Formula, System, Functional, Remark, Vertical photoionization energy (hole release from charge +4) [eV]
monoclinic HfO₂, "S_O center, O site in a shell of 3 Hf, mean radius 2.08 Å, charge states +4 and +3 with net moments of 0 μB and 1 μB respectively, the +3 state being metastable", HISS, it has rearranged away from the named sites; the same atoms are lower as another defect; a lower electronic state was found; one charge is never the lowest (negative U); the host also self-traps holes; such values missed their lab check, 4.69